{"formula": "Ba₂Fe₂OS₂F₂", "sg": "I4/mmm, No. 139", "xc": "DFT (r2SCAN)", "barium 5p occupation number per atom": 5.9, "barium 5p band centre (filled states only, valence band top at zero) [eV]": -12.70, "iron 3d occupation number per atom": 6.3, "iron 3d band centre (filled states only, valence band top at zero) [eV]": -3.04, "oxygen 2p occupation number per atom": 5.2, "oxygen 2p band centre (filled states only, valence band top at zero) [eV]": -5.04}
{"formula": "Y3Pt4Si4", "sg": "Immm", "xc": "DFT (r2SCAN)", "yttrium 4d occupation number per atom": 2.0, "band center ε_4d − E_F of occupied Y states [eV]": -2.82, "platinum 5d occupation number per atom": 9.0, "band center ε_5d − E_F of occupied Pt states [eV]": -4.27, "silicon 3p occupation number per atom": 3.0, "band center ε_3p − E_F of occupied Si states [eV]": -3.76}